polar o-phase (Pca21) HfO₂ (010) film with 2 layers of metal ions and vacuum on both sides, polar axis along c, 2 O per surface replaced by 2 F each, per 26 Å² cell by r²SCAN+rVV10 (remark: not checked against measurements; it may have no barrier to the lower form; only metastable) → mean bond length of F bound to 1 cation (at the surface) 1.88 Å, mean Bader charge of F bound to 1 cation (at the surface) -0.64 e, mean bond length of O bound to 4 cations (at the surface) 2.17 Å, mean Bader charge of O bound to 4 cations (at the surface) -1.34 e
amorphous InGaO_x (In/Ga = 1/1), O atom (bonded to 2 In and 2 Ga; 2.59 Å from the defect) at an O vacancy (charge +2; the missing O was bonded to 1 In and 2 Ga; nearest metals Ga at 2.2 Å, Ga at 2.3 Å, In at 2.5 Å, Ga at 2.8 Å and Ga at 3.6 Å) by DFT-r2SCAN (remark: such values missed their lab check; a learned potential made the glass) → quadrupole coupling C_Q of ¹⁷O -2.82 MHz, field-gradient asymmetry η 0.51